Simulation summary

1. Na4NCl (P-6m2): PBE0 theoretical min. direct gap 0.653 eV
2. LuY3O6 (R3), (0001) biaxial strain, ε∥ = +3.6%, ε⊥ = 0: HSE06@PBE theoretical min. direct gap 5.623 eV
3. TiSi3O8 (C2): DFT-HSE06 theoretical min. direct gap 6.373 eV
4. 3R-MoSSe (R3m): HSE06@PBE theoretical min. direct gap 2.198 eV